Computed values

Crystal, Case, Method, Remark, Electron affinity χ [eV]
InSe, "free-standing 2D crystal, biaxial in-plane strain ε = -0.5%", r²SCAN+D4, -, 4.15
InSb3Te6, free-standing 2D crystal, r²SCAN+D4, doubtful, 4.59
CrOCl, free-standing 2D crystal, HSE, -, 4.09
BiSb3S6, "sheet, +1% uniaxial strain in its plane, at right angles to a shortest lattice vector", DFT-LDA, doubtful, 3.89
BiSbSe3, "sheet, +4.8% biaxial strain in its plane", PBE0@PBE, -, 5.17
WCu2S4, "free-standing 2D crystal, biaxial in-plane strain ε = +1%", r²SCAN, -, 4.14
InYTe2Cl2, "free-standing 2D crystal, biaxial in-plane strain ε = +2.4%", revPBE, doubtful, 3.93
Pt2Hf2Se3S5, "free-standing 2D crystal, biaxial in-plane strain ε = +0.75%", GGA-PBEsol, -, 4.76
Sb2Se2Te, "free-standing 2D crystal, biaxial in-plane strain ε = +4.5%", GGA-PBE, doubtful, 4.97
AsI3, "sheet, +1% biaxial strain in its plane", HSE06@PBE, -, 3.64
Hf2Sn2TeS3Se4, "sheet, +1% biaxial strain in its plane", GGA-PBE, -, 5.67
SnS2, free-standing 2D crystal, DFT-LDA, -, 5.40
PtSnSe4, "free-standing 2D crystal, biaxial in-plane strain ε = +2.4%", rev-vdW-DF2, -, 4.86
PbFI, "sheet, -0.75% biaxial strain in its plane", HSE, -, 3.94
InS, "free-standing 2D crystal, lattice fixed to that of InSe", r²SCAN+D4, -, 4.80
As2Br2ClI3, free-standing 2D crystal, GGA-PBE, doubtful, 4.04